Calculated properties

optB88-vdW predicts that a Cu dopant on a Mn site in monoclinic Cs₂MnCl₄ (cesium manganese chloride) (C2/m) (1 of 4 replaced) has a net spin magnetic moment per cell of 4 Bohr magnetons and a maximum atom-resolved spin moment of 4.458 Bohr magnetons. HLE16 predicts that the (100) surface of tetragonal LiAg₃Cl₄ (lithium silver chloride) (I4̄2m) (thickness t = 14.5 Å) has a calculated band gap of 3.79 eV. SCAN+rVV10 gives hexagonal intermetallic CaNi₂Ga (P6₃/mmc) an average DOS within approximately ±0.4 eV of the Fermi level of 0.593 states/eV per atom. r2SCAN predicts that a Mo dopant on a Fe site in monoclinic Hf₅FeSb₂ (hafnium iron antimonide) (C2/c) (1 of 4 replaced) has an average DOS within approximately ±0.4 eV of the Fermi level of 0.823 states/eV per atom. PET-OMat-S+D3(BJ) (machine-learned potential) predicts that orthorhombic InAlS₃ (indium aluminum sulfide) (Cmc2₁) has a lowest zone-centre optic mode frequency (negative when imaginary) of 42.20 cm^-1. r2SCAN+D3(BJ) predicts that Hf2ZrSn2S10 (Cm) has a formation enthalpy of -1.33 eV atom⁻¹. r2SCAN predicts that a Zn dopant on an Ag site (site 2 of 5) in orthorhombic intermetallic SrLaAg₁₀ (Pmmm) (1 of 20 replaced) has an average DOS within approximately ±0.4 eV of the Fermi level of 0.477 states/eV per atom. mBEEF predicts that hexagonal CaCuSb (calcium copper antimonide) (P6₃/mmc) (remark: doubtful: the average over energy may be far from the value at the Fermi level itself, and can even change the other way) has an average DOS within approximately ±0.4 eV of the Fermi level of 0.164 states/eV per atom. PET-OMat-S (machine-learned potential) predicts that the neutral Sc vacancy (site 1 of 2) in rhombohedral Sc₂PBi (R3m) (vs. pure elements, 28 atoms/cell) has a ΔEf of 2.85 eV. PBEsol gives tetragonal intermetallic HfRhNiZn(100) surface (I4̄m2) (thickness t = 4.0 Å) an average DOS within approximately ±0.2 eV of the Fermi level of 0.690 states/eV per atom. r2SCAN gives the (110) surface of monoclinic TlCu₃S₂ (thallium copper sulfide) (C2/m) (thickness t = 10.9 Å) a nearest-neighbor distance averaged over all atoms of 2.355 Å, a film thickness measured between the outermost atomic centers of 10.39 Å and a minimum interatomic distance of 2.141 Å. HSE06 predicts that an In dopant on a Ge site (next to 2 Ge, 2 Ta and 7 V) in hexagonal Ta₃V₇Ge₆ (tantalum vanadium germanide) (P6̄2m) (1 of 12 replaced) has an average DOS within approximately ±0.4 eV of the Fermi level of 0.374 states/eV per atom. HSE06 predicts that orthorhombic BaGeO₃ has a mean atomic volume of 17.2 Å3/atom. HISS gives hexagonal Zr₂Se (zirconium selenide) (P6₃/mmc) a calculated band gap of 0.00 eV. AM05 gives the neutral Nb vacancy (site 2 of 3) in monoclinic intermetallic Ti₄Nb₃ (P2₁/m) (28-atom simulation cell, Nb-rich chemical potentials) (remark: doubtful: it includes the strain energy of another functional's geometry) a ΔEf of 2.33 eV. PBEsol predicts that a W dopant on a Ga site in tetragonal Ga₂S₂Te (I4₁md) (1 of 16 replaced) (remark: doubtful) has a calculated maximum gap around the Fermi energy of 0.865 eV. r2SCAN+D3(BJ)-ATM+SOC predicts that the (100) surface of SrMg2SnSi (I4mm) (4.6 Å film) has an average DOS within approximately ±0.2 eV of the Fermi level of 0.349 states/eV per atom. r2SCAN predicts that the neutral Ge vacancy (6-fold site) in monoclinic ZrTiGe₂O₈ (Cm) (vs. pure elements, 36 atoms/cell) (remark: doubtful: it includes the strain energy of another functional's geometry) has a ΔEf of 11.55 eV. PBEsol gives Ga substituting for Sn (site 2 of 4) in Sn4Si3Ge5 (Cm) (25% Ga) an average DOS within approximately ±0.4 eV of the Fermi level of 0.195 states/eV per atom. PBEsol gives rhombohedral Ge₃C (R3̄m) a lowest zone-centre optic mode frequency (negative when imaginary) of 49.23 cm^-1. MS0 predicts that monoclinic Pb₃Hg₃SeTe₄S (Cm) (remark: doubtful: it includes the strain energy of another functional's geometry) has a formation enthalpy of -0.20 eV atom⁻¹. PBEsol predicts that monoclinic intermetallic PtPdIn (C2/m) has a formation enthalpy of -0.47 eV atom⁻¹. PBEsol gives cubic intermetallic NbNi₂Sn(110) surface (Fm3̄m) (thickness t = 10.8 Å) a γ_surf of 1.54 J/m^2. r2SCAN gives tetragonal InGaAl₂P₄ (indium gallium aluminum phosphide) (I4̄) a lattice parameter a of 5.574 Å and a c-axis length of 11.14 Å.